Calculations on Sn2HfF8 [C2/m] (+1.5% biaxial strain parallel to (001)) with evGW0@r²SCAN yield a calculated minimum direct band gap of 6.935 eV.

With DFT (PBEsol), we obtain for K2InH5 [P4/mmm] a calculated minimum direct band gap of 1.359 eV.

Calculations on BaAs2Nb2O9 [I4/mmm] with DD-RSH-CAM yield a calculated minimum direct band gap of 2.858 eV and an optical transition energy (median) of 7.752 eV.

With r²SCAN+D4, we obtain for C14H12N2O4 [P-1] a calculated minimum direct band gap of 3.185 eV.

With MN15, we obtain for tetragonal BiOBr (-1.5% biaxial strain parallel to (001)) a calculated minimum direct band gap of 5.122 eV and an optical transition energy (median) of 8.329 eV. In experiments on unstrained BiOBr (P4/nmm), the smallest direct gap is 3.0 eV (293 K, optical absorption).

With DSH, we obtain for MgAl2O4 spinel (+0.75% [111] uniaxial strain) a calculated minimum direct band gap of 8.955 eV and an optical transition energy (median) of 16.80 eV.

Calculations on CO2-III [Cmce] ((010) in-plane biaxial strain of +2.25%, no out-of-plane cell relaxation) with HSE06+D3 yield a calculated minimum direct band gap of 8.712 eV, an energy relative to the unstrained structure of -0.256 meV per atom and an avg. in-plane stress (+ = tension) of 0.314 GPa.

Calculations on Ba2TlPCl2 [P-6m2] (-1.5% [1-100] uniaxial strain) with rev-vdW-DF2 yield a calculated minimum direct band gap of 0.467 eV.

Calculations on Sr2AgBi [Fm-3m] with HSE12s (remark: doubtful: the gap is so narrow that the bands may be crossed or inverted) yield a calculated minimum direct band gap of 0.054 eV.

With HSE06 hybrid DFT, we obtain for Mg2TiO4 [Imma] ((010) in-plane biaxial strain of -2.4%, no out-of-plane cell relaxation) a calculated minimum direct band gap of 5.173 eV and an avg. in-plane stress (+ = tension) of -9.484 GPa.

Calculations on RbAlS2 [Immm] with DFT (PBEsol) yield a calculated minimum direct band gap of 2.936 eV.

Calculations on CsKLiSb [P21/m] with HSE06 hybrid DFT yield a calculated minimum direct band gap of 1.866 eV and a hole conductivity effective mass (directional harmonic mean) of 1.667 m_e.

Calculations on Pb3ZnSSe3 [Amm2] (at 1 GPa) with evGW0@r²SCAN yield a calculated minimum direct band gap of 0.830 eV.

With DD-PBE0, we obtain for LuTaO4 [I41/amd] a calculated minimum direct band gap of 6.669 eV and an optical transition energy (median) of 11.18 eV.

With rev-vdW-DF2, we obtain for ZrTiSnS6 [R3] ((0001) in-plane biaxial strain of +2%, no out-of-plane cell relaxation) a calculated minimum direct band gap of 0.646 eV.

Calculations on GeS2 [I-42d] (+2% biaxial strain in the (100) plane, other dimensions held) with HSE06 hybrid DFT yield a calculated minimum direct band gap of 3.807 eV, an energy relative to the unstrained structure of 3.784 meV per atom and an avg. in-plane stress (+ = tension) of 1.179 GPa.

Calculations on C4H12Ge [Pnma] (keeping the C4H12Si lattice) with HISS yield a calculated minimum direct band gap of 7.587 eV and a hole conductivity effective mass (directional harmonic mean) of 2.202 m_e.

Calculations on Ag4In4Se5S3 [P1] (+2% biaxial strain parallel to (001)) with DFT-LDA yield a calculated minimum direct band gap of 0.155 eV.

With HSE06 hybrid DFT, we obtain for Ti2SnS3Se3 [P3m1] (remark: doubtful) a calculated minimum direct band gap of 0.538 eV.

Calculations on C14H14N4O4 [P-1] with r²SCAN+D3(BJ) yield a calculated minimum direct band gap of 1.955 eV.

With r²SCAN+D3(BJ), we obtain for C2H5O3Re [P21/c] (at 3 GPa) a calculated minimum direct band gap of 3.819 eV.

With DFT (PBEsol), we obtain for Pb2BiNbO6 [C2/m] a calculated minimum direct band gap of 1.755 eV.

With sX-LDA, we obtain for In3Al2AsSb4 [C2] a calculated minimum direct band gap of 0.552 eV and an optical transition energy (median) of 3.287 eV.

With revM06, we obtain for Al3BNP3 [Cm] (+1% biaxial strain parallel to (010)) a calculated minimum direct band gap of 2.266 eV and an optical transition energy (median) of 7.317 eV.